Computed values

1. Br5ClCrCs2 (I4mm), under biaxial strain of -2.4% in the (001) plane: PBEsol+DMFT computed electronic band gap 0.00 eV
2. La2SbSe (R-3m): DFT (PBEsol) average volume per atom 30.4 Å^3/atom